When a Cl atom (bonded to Si, and to Si of the surface; Cl-Si 2.34 Å, Cl-surface Si 2.24 Å) of intact adsorbed SiHCl3 on bare β-Si3N4(0001) (coverage 0.67 per nm²) is calculated with r2SCAN ΔSCF on r2SCAN+rVV10 geometries (remark: its lab check passed, but had no case like this; the surface is metastable, as it has a lower form; at best metastable, as a reacted form is lower), the BE(Cl 2p3/2) relative to E_vac of the surface prior to adsorption (single-line experimental calibration) is 206.00 eV.

When an F atom (bonded to Pt of the surface) of adsorbed atomic F on bare Pt(111) slab (surface coverage 0.94 nm⁻²) is calculated with r2SCAN+rVV10, the interatomic distance of the F-Pt bond (adsorbate to substrate) is 1.95 angstrom and the vertical position with respect to the top non-H surface atom prior to adsorption is 2.0 angstrom.

When the La_Zr-Hᵢ complex in ordered Hf₀.₅Zr₀.₅O₂ (Pc) (polar orthorhombic phase, Hf and Zr in alternate (001) planes, charge +1, spin 1/2, about C1 symmetry, nucleus: O with 1 O at 2.07 Å, 1 Hf at 2.08 Å, 1 Zr at 2.12 Å and 1 La at 2.31 Å, with the most spin) is calculated with DFT-HSE06 (remark: a lower, rearranged state exists), the isotropic hyperfine interaction with the oxygen-17 nucleus is -60.8 MHz, the A_dip(¹⁷O) (A∥ = A_iso + 2A_dip) is -86.0 MHz, the ¹⁷O C_Q is -8.89 MHz, the EFG asymmetry parameter η is 0.40, the atomic spin population (Voronoi partitioning) is 0.522 electrons and the site-projected net spin of s character (PAW sphere) is 0.011 electrons.

We ran harmonic transition-state theory on optB88-vdW//rev-vdW-DF2 on the reaction Al(CH3)* → Al* + CH3* on Al/Co-terminated CoAl(110) precovered with 7.7 Al(CH3) per nm² (0.91 nm² cell) (remark: the same calculation in rev-vdW-DF2 missed its lab check on clean surfaces' barriers; no saddle, and the path may rise further) and found that its decadic logarithm of the forward rate coefficient in s⁻¹ at 200 °C is -10.5, its decadic logarithm of the forward rate coefficient in s⁻¹ at 300 °C is -6.1, its decadic logarithm of the forward rate coefficient in s⁻¹ at 400 °C is -3.0 and its 300 °C reverse rate constant per site at unit coverages, log10(k/s⁻¹) is 11.6.

We ran ωB97M-V/SMD//B3LYP-D4 on the aqueous oxidation of the Si-H bond of Si(CH3)3-H (a cluster model of hydrogen-rich SiC or SiCO) by peracetic acid (3 extra explicit waters, c(etchant) = 1 mol/L, oxidation in one step) (remark: this method missed its lab check) and found that its electronic energy of the reactant complex relative to the isolated reactants is -27.1 kJ mol⁻¹ and its electronic energy of the exit-channel complex relative to the separated-reactant asymptote is -478.0 kJ mol⁻¹.

When Ge dangling-bond defect of the Ge_2O≡Ge type near the interface of GeO₂ on Ge(001) (0.9 Å into the Ge from interface 1, total charge 0, reaction: among the atoms of Ge-Cl + H2O, a step that breaks Ge-Cl and O-H and forms Ge-O, Ge-Cl, Ge-O and O-H) is calculated with DFT-r2SCAN (remark: one path at one site in one model; a more direct path may be much lower; may include a change elsewhere in the stack; more than one step, with one saddle converged; not checked against measurements), the energy barrier from the initial state to the transition state is 0.67 eV and the reverse barrier is 0.85 eV.

We ran ωB97M-V/C-PCM//B3LYP-D4 on the aqueous oxidation of the Si-Si bond of SiF3-SiH2BH3⁻ (a cluster model of boron-doped silicon) by peracetic acid (3 further explicit waters, etchant at 1 mol/L, multistep oxidation) (remark: this method missed its lab check) and found that its overall free-energy barrier ΔG‡ (25 °C, largest climb from the reactants or any earlier minimum) is 81.4 kJ mol⁻¹ and its log10 of the Eyring rate constant per bond (s⁻¹) at 25 °C and 1 M etchant is -1.5.

When an Arᵢ center in TiAl (P4/mmm) (lowest-energy site, Ar coordinated by 1 Al and 4 Ti, host Al atoms pushed off their lattice sites, referenced to Ar gas) is calculated with DFT-r2SCAN (remark: not checked against measurements; run without spin, though r2SCAN would give the crystal moments), the solution energy E_sol excluding zero-point energy is 8.52 eV and the solution energy E_sol including zero-point energy is 8.58 eV.

When the Ca_Hf-Si_Hf complex in monoclinic HfO₂ (lowest-energy configuration for each charge state) is calculated with DD-r2SCAN (remark: not checked against measurements), the lowest principal value of the force dipole tensor at defect charge q = -2, Fermi level at the top of the valence band (positive when it dilates the crystal) is -6.2 eV, the intermediate principal value of the elastic dipole tensor (positive = expansive) for charge state -2, Fermi level at the VBM is 13.9 eV and the highest principal component of the elastic dipole tensor, P_max (charge state -2, Fermi level at the valence band maximum, positive for expansion of the host) is 21.9 eV.

When the Mg_C-S_C complex in C (Fd3̄m) (lowest-energy configuration for each charge state) is calculated with DFT-HSE06 (remark: the spin is unsure), the lowest principal value of the force dipole tensor at defect charge q = +2, Fermi level at the top of the valence band (positive when it dilates the crystal) is 30.3 eV, the intermediate principal value of the elastic dipole tensor (positive = expansive) for charge state +2, Fermi level at the VBM is 57.6 eV and the highest principal component of the elastic dipole tensor, P_max (charge state +2, Fermi level at the valence band maximum, positive for expansion of the host) is 57.6 eV.

We ran r2SCAN+rVV10 on rescaled r2SCAN geometries on interstitial fluorine diffusion in Hf (P6₃/mmc) (remark: not checked against measurements) and found that its 3D migration energy barrier E_m without zero-point correction is 1.53 eV and its ZPE-corrected 3D migration barrier (ZPE from r2SCAN) is 1.53 eV.

When CH3C(CH2)CH3 adsorbed on Al/Cu-terminated θ-CuAl2(101) is calculated with detailed balance with unit sticking on rev-vdW-DF2 (remark: this method missed its lab check on binding energies), the base-10 logarithm of the desorption rate constant in s⁻¹ at 200 °C is 11.3, the base-10 logarithm of the desorption rate constant in s⁻¹ at 300 °C is 12.0 and the base-10 logarithm of the desorption rate constant in s⁻¹ at 400 °C is 12.4.

We ran DFT-r2SCAN on the N_O defect in a-In-Ga-Zn-O with a cation ratio of In:Ga:Zn = 5:1:6 (oxygen position formerly bound to gallium (1.82 Å), zinc (1.85 Å) and indium (2.06 Å)) (remark: a learned potential made the glass; not checked against measurements, and a related check on crystals missed; a single hole may be bound too weakly; one site in one model) and found that its E_CBM - E(+1/0) is 0.26 eV, its E_CBM - E(0/-1) is 0.16 eV and its E(+1/0) - E_VBM is 0.63 eV.

We ran DD-r2SCAN on the Al_Si-Hᵢ complex in quartz (SiO₂) (P3₂21) (overall spin moment 0 μB when the defect charge is 0, 1 μB when it is -1) (remark: one charge is never the lowest (negative U); one vibration describes it poorly; from an extrapolated curve; such values missed their lab check) and found that its Huang–Rhys factor in charge state -1, starting from the geometry of charge state 0 is 100.

When the 12 O atoms (those within 4 Å of the defect) at an O vacancy (charge +2; the missing O was bonded to 3 Ga; nearest metals Ga at 2.2 Å, Ga at 2.6 Å, Ga at 2.9 Å, Ga at 3.1 Å and Ga at 3.1 Å) in amorphous In-Ga oxide (In:Ga = 1:5) is calculated with DFT-r2SCAN (remark: not checked against measurements; a learned potential made the glass; without the cell's charged background, about 0.2 eV higher per unit of positive charge), the average initial-state O 1s BE shift vs. the same atoms in the defect-free cell is 0.32 eV.

When a shorted PbTiO₃ FeCAP (P4mm phase, (001) orientation) with RuO₂-terminated SrRuO₃(001) on both sides (17 cation planes thick, ending in PbO, cubic perovskite SrRuO3 strained to fit the film, abrupt single-domain model, with La in place of all the outermost cations at its top interface, polarized away from the top interface, reached by spontaneous reversal from the opposite polarity, planes counted from the interface that the polarization points away from) is calculated with r2SCAN+rVV10 (remark: not checked against measurements), the g(E_F) for cation layer 7 is 3.6e-07 per eV per cation, the g(E_F) for cation layer 8 is 4.9e-07 per eV per cation, the g(E_F) for cation layer 9 is 4.6e-07 per eV per cation, the g(E_F) for cation layer 10 is 5e-06 per eV per cation, the g(E_F) for cation layer 11 is 4.3e-06 per eV per cation and the g(E_F) for cation layer 12 is 0.00016 per eV per cation.

We ran r2SCAN+rVV10 on the W/o-ZrO₂/W stack in short circuit ((001)-oriented Pca2_1 film, (110)-oriented metal) (8 cation planes thick, bcc W strained to fit the film, abrupt single-domain model, polarization counted from cubic fluorite, with 1/2 O removed and 1/2 F added for each outermost cation at its top interface, at the top electrode) (remark: this method missed its lab check; includes any change in the interface's bonding) and found that its ΔΦ_B for electrons (P away from electrode − P toward electrode) is -0.14 eV and its effective screening length of the electrodes is -0.011 angstrom.

When a Geᵢ center in c-BN (lowest-energy structure on the migration pathway) is calculated with DFT-PBEsol (remark: a rival form or path lies close; not checked against measurements), the lowest principal value of the force dipole tensor at defect charge q = +2, Fermi level at the top of the valence band (positive when it dilates the crystal) is 39.4 eV, the intermediate principal value of the elastic dipole tensor (positive = expansive) for charge state +2, Fermi level at the VBM is 43.0 eV and the highest principal component of the elastic dipole tensor, P_max (charge state +2, Fermi level at the valence band maximum, positive for expansion of the host) is 68.8 eV.

When an O atom (bonded to 2 In and 1 Ga at 1.82 to 2.15 Å) in amorphous In-Ga oxide (In:Ga = 1:2) (defect-free, quenched sample 6) is calculated with HSE06 on r2SCAN geometries (remark: such values missed their lab check; a learned potential made the glass), the oxygen-17 quadrupolar coupling C_Q is 5.42 MHz.

We ran HSE06 ΔSCF on r2SCAN geometries on a Zn atom (neighbours O at 1.94, 2.03 and 2.04 Å; H at 1.69 Å; nearest metal Zn at 2.67 Å; 1.69 Å from the defect) at an O vacancy holding one H (charge +1; as H on metal; the missing O was bonded to 1 In and 3 Zn; nearest metals Zn at 1.8 Å, Zn at 1.8 Å, Zn at 2.0 Å, In at 2.4 Å and Ga at 3.6 Å) in amorphous In-Ga-Zn oxide (In:Ga:Zn = 1:1:4) (remark: not checked against measurements; a learned potential made the glass; without the cell's charged background, about 0.2 eV higher per unit of positive charge) and found that its Zn 2p binding energy relative to the average for zinc in the defect-free film is 1.04 eV.

When an In atom (bonded to 5 O; 2.86 Å from the defect) at interstitial H (charge -1; as H on metal; nearest metals Ga at 1.6 Å, In at 2.1 Å, In at 2.9 Å, Zn at 3.4 Å and Ga at 3.7 Å) in a-InGaZnO (In:Ga:Zn = 2:1:3) is calculated with LAK on r2SCAN geometries (remark: such values missed their lab check, which had only other elements; a learned potential made the glass; usually not the lowest form at this charge; includes a lasting rearrangement of the glass; the sign means little, as η is near 1), the ¹¹⁵In quadrupolar coupling constant C_Q is -248 MHz.

When the reaction Ni(iPr-amd)2* → Ni(CH3CH(CH2)NC(CH3)NCH(CH3)CH3)(iPr-amd)* + H* on Al/Ni-terminated NiAl(110) precovered with 21.9 Ni per nm² (1.64 nm² cell, iPr-amd: N,N'-diisopropylacetamidinate) is calculated with harmonic transition-state theory on RPBE//rev-vdW-DF2 (remark: may include the slab's own magnetism; the barrier may be far too high, as the path may not begin at the reactant's lowest pose; the surface itself rearranges; the program warned about an electronic state; may be too fast, as any rise to the separated fragments isn't counted), the decadic logarithm of the forward rate coefficient in s⁻¹ at 200 °C is -1.0 and the decadic logarithm of the forward rate coefficient in s⁻¹ at 300 °C is 1.4.

We ran DD-r2SCAN on the F_C-Vac_C complex in 4H-SiC (both defects at cubic (k) sites of the C sublattice, net magnetic moment 0 μB at q = +3 and 1 μB at q = +2, not the lowest-energy form but a metastable one at q = +3) (remark: such values missed their lab check) and found that its relaxation energy in charge state +3, from the equilibrium geometry of charge state +2 is 0.55 eV, its Huang–Rhys factor in charge state +3, starting from the geometry of charge state +2 is 12, its effective mode energy in charge state +3, one-dimensional +3/+2 configuration coordinate is 41 meV, its relaxation energy in charge state +2, from the equilibrium geometry of charge state +3 is 0.59 eV, its Huang–Rhys factor in charge state +2, starting from the geometry of charge state +3 is 12 and its effective mode energy in charge state +2, one-dimensional +3/+2 configuration coordinate is 44 meV.

When a Kᵢ center in hafnon (HfSiO₄) is calculated with DFT-r2SCAN (remark: this charge state isn't settled), the shortest K–O bond length, q = -3 is 2.18 angstrom.